DFT results

Q: What does transition-state theory on rev-vdW-DF2//r2SCAN+rVV10 (no better than guessing on published processes) give for the initial uptake of bis(hexafluoroacetylacetonato)copper with no inhibitor on pristine Cu(111) compared to a-SiO2 with a surface OH density of 4.1 per nm² (precursor gas at 10 Pa) (remark: this method missed its lab check on sticking probabilities; first steps on ideal surfaces, not a film's selectivity; one patch of a glass that a learned potential made; the limits are for a further step that takes 1 s or no time; the slab has a lower form; this approach missed its lab check on selectivity; uptake on Cu(111) may be too high)?
A: The lower bound on log10(r_uptake on Cu(111) / r_uptake on SiO2) at 250 °C is 2.7, the lower bound on log10(r_uptake on Cu(111) / r_uptake on SiO2) at 350 °C is 0.4, the maximum log10 ratio of uptake rates, Cu(111) over SiO2, at 250 °C (upper bound) is 5.0 and the maximum log10 ratio of uptake rates, Cu(111) over SiO2, at 350 °C (upper bound) is 5.1.